Simulation summary

[HSE06 hybrid DFT] TbEr(PO4)2 (space group I-4m2) (remark: 4f levels left out): calculated electronic band gap = 8.02 eV
[r2SCAN meta-GGA] Ca3Ge (space group #11): calculated electronic band gap = 0.00 eV
[HSE06 hybrid DFT] Ca3Co3(AsO4)4 (space group #14): calculated electronic band gap = 4.20 eV
[HSE06 hybrid DFT] RbGdP4O12 (space group P21/c): calculated electronic band gap = 7.50 eV
[HSE06 hybrid DFT] Li2Mn3CrO8 (space group C2/m): calculated electronic band gap = 2.01 eV
[HSE06 hybrid DFT] C4H10O2SSn (space group #62): calculated electronic band gap = 5.22 eV
[HSE06 hybrid DFT] KCe2Se3 (space group #194): calculated electronic band gap = 0.00 eV
[r2SCAN+rVV10] RbKPdAs (space group Ama2): calculated electronic band gap = 0.00 eV